According to DFT-r2SCAN, CdBeSe2 (space group Pna21) has a powder SHG coefficient of 9.59 pm/V, a maximum SHG coefficient d for parallel pump and harmonic polarizations of 19.7 pm/V and a Miller's delta of 0.073 pm/V.